Compound; Symmetry; Functional; Remark; Result
Ca2BN2H; R-3m, rhombohedral; PET-MAD-S 1.6 (machine-learned potential); -; "elastic constant C44 14.29 GPa; Poisson's ratio (Hill average) 0.337; longitudinal speed of sound in a polycrystal 5.661 km/s; transverse speed of sound in a polycrystal 2.804 km/s; elastic Debye temperature 375.1 K"
Ta2Hf2GeSi; P4mm, tetragonal; PET-MAD-S 1.6 (machine-learned potential); -; "elastic constant C44 25.32 GPa; Poisson's ratio (Hill average) 0.360"
WRu5Al4; P4/mmm; SevenNet-l3i5 (machine-learned potential); -; "elastic constant C44 62.87 GPa; Poisson's ratio (Hill average) 0.337; longitudinal speed of sound in a polycrystal 5.203 km/s; transverse speed of sound in a polycrystal 2.579 km/s; elastic Debye temperature 357.5 K"
SrHgSi; P6_3/mmc, hexagonal; HSE12s; -; "elastic constant C44 30.19 GPa; Poisson's ratio (Hill average) 0.210; longitudinal speed of sound in a polycrystal 3.821 km/s; transverse speed of sound in a polycrystal 2.316 km/s; elastic Debye temperature 256.0 K"
TiCuPtAl; F-43m, cubic; PET-OMat-S (machine-learned potential); -; "elastic constant C44 85.39 GPa; Poisson's ratio (Hill average) 0.389"
SrW2Si2C; P4/mmm, tetragonal; MACE-MPA-0 (machine-learned potential); -; "elastic constant C44 69.22 GPa; Poisson's ratio (Hill average) 0.281; longitudinal speed of sound in a polycrystal 5.363 km/s; transverse speed of sound in a polycrystal 2.960 km/s; elastic Debye temperature 383.6 K"
Te2As2S; R-3m, rhombohedral; PET-MAD-S 1.6+D3(BJ) (machine-learned potential); -; "elastic constant C44 15.09 GPa; Poisson's ratio (Hill average) 0.244"
Ba3NF3; Pm-3m, cubic; PBEsol; -; "elastic constant C44 20.99 GPa; Poisson's ratio (Hill average) 0.278; longitudinal speed of sound in a polycrystal 4.302 km/s; transverse speed of sound in a polycrystal 2.386 km/s; elastic Debye temperature 277.2 K"
ScIr2NiB; P4/mmm, tetragonal; SevenNet-0 (machine-learned potential); -; "elastic constant C44 10.91 GPa; Poisson's ratio (Hill average) 0.403; longitudinal speed of sound in a polycrystal 4.443 km/s; transverse speed of sound in a polycrystal 1.788 km/s; elastic Debye temperature 250.4 K"
CoRh2Ir; I-4m2, tetragonal; SevenNet-l3i5 (machine-learned potential); -; "elastic constant C44 136.5 GPa; Poisson's ratio (Hill average) 0.337; longitudinal speed of sound in a polycrystal 5.131 km/s; transverse speed of sound in a polycrystal 2.547 km/s; elastic Debye temperature 357.4 K"
Ca2AuN; R-3m, rhombohedral; PET-OMat-S (machine-learned potential); -; "elastic constant C44 29.45 GPa; Poisson's ratio (Hill average) 0.262; longitudinal speed of sound in a polycrystal 4.078 km/s; transverse speed of sound in a polycrystal 2.317 km/s; elastic Debye temperature 279.2 K"
Zr4CuAg; P4/mmm, tetragonal; MACE-MPA-0 (machine-learned potential); -; "elastic constant C44 60.60 GPa; Poisson's ratio (Hill average) 0.337; longitudinal speed of sound in a polycrystal 4.634 km/s; transverse speed of sound in a polycrystal 2.300 km/s; elastic Debye temperature 280.6 K"
Zn2GeSiN4; I-42m, tetragonal; PET-OMat-S (machine-learned potential); -; "elastic constant C44 131.8 GPa; Poisson's ratio (Hill average) 0.254; longitudinal speed of sound in a polycrystal 7.678 km/s; transverse speed of sound in a polycrystal 4.407 km/s; elastic Debye temperature 654.2 K"
RhGe2; Fm-3m, cubic; PBEsol; -; "elastic constant C44 19.93 GPa; Poisson's ratio (Hill average) 0.438; longitudinal speed of sound in a polycrystal 4.492 km/s; transverse speed of sound in a polycrystal 1.496 km/s; elastic Debye temperature 197.7 K"
Ru4NiPd3Si4; I-42m, tetragonal; r2SCAN; doubtful: the cell is unstable against strain in DFT; "elastic constant C44 59.13 GPa; Poisson's ratio (Hill average) 0.377; longitudinal speed of sound in a polycrystal 5.472 km/s; transverse speed of sound in a polycrystal 2.432 km/s; elastic Debye temperature 341.7 K"
SrTiIrGa; F-43m, cubic; PBEsol; -; "elastic constant C44 7.14 GPa; Poisson's ratio (Hill average) 0.441; longitudinal speed of sound in a polycrystal 3.819 km/s; transverse speed of sound in a polycrystal 1.238 km/s; elastic Debye temperature 161.3 K"
Cu2ZnAsS4; I-42m; PET-OMAD-S (machine-learned potential); -; "elastic constant C44 18.95 GPa; Poisson's ratio (Hill average) 0.392; longitudinal speed of sound in a polycrystal 4.832 km/s; transverse speed of sound in a polycrystal 2.037 km/s; elastic Debye temperature 257.9 K"
In6P2As3Sb; P3m1, trigonal; PBEsol; -; "elastic constant C44 21.31 GPa; Poisson's ratio (Hill average) 0.303; Vickers hardness (empirical estimate) 3.810 GPa; longitudinal speed of sound in a polycrystal 4.073 km/s; transverse speed of sound in a polycrystal 2.166 km/s; elastic Debye temperature 236.6 K"
SrLaAg2Pb2; P-3m1, trigonal; PET-MAD-S 1.6 (machine-learned potential); -; "elastic constant C44 22.40 GPa; Poisson's ratio (Hill average) 0.274; longitudinal speed of sound in a polycrystal 3.127 km/s; transverse speed of sound in a polycrystal 1.746 km/s; elastic Debye temperature 189.0 K"
MgTi2Sn; P4/mmm, tetragonal; PET-MAD-S 1.6 (machine-learned potential); -; "elastic constant C44 70.41 GPa; Poisson's ratio (Hill average) 0.250; longitudinal speed of sound in a polycrystal 5.531 km/s; transverse speed of sound in a polycrystal 3.192 km/s; elastic Debye temperature 397.6 K"
SrCaLi2P2; P-3m1; PET-MAD-S 1.6 (machine-learned potential); -; "elastic constant C44 41.36 GPa; Poisson's ratio (Hill average) 0.174; longitudinal speed of sound in a polycrystal 6.096 km/s; transverse speed of sound in a polycrystal 3.831 km/s; elastic Debye temperature 457.7 K"
BaPt2Cu4; I4/mmm, tetragonal; MACE-MPA-0 (machine-learned potential); -; "elastic constant C44 23.74 GPa; Poisson's ratio (Hill average) 0.353; longitudinal speed of sound in a polycrystal 3.663 km/s; transverse speed of sound in a polycrystal 1.748 km/s; elastic Debye temperature 227.9 K"
ZrTi2Si2; P4/mbm; PET-OMAD-S (machine-learned potential); -; "elastic constant C44 96.56 GPa; Poisson's ratio (Hill average) 0.210; longitudinal speed of sound in a polycrystal 7.130 km/s; transverse speed of sound in a polycrystal 4.319 km/s; elastic Debye temperature 564.7 K"
Li2ZnPbO4; I-42m; SevenNet-0 (machine-learned potential); -; "elastic constant C44 40.43 GPa; Poisson's ratio (Hill average) 0.328; longitudinal speed of sound in a polycrystal 4.320 km/s; transverse speed of sound in a polycrystal 2.188 km/s; elastic Debye temperature 311.7 K"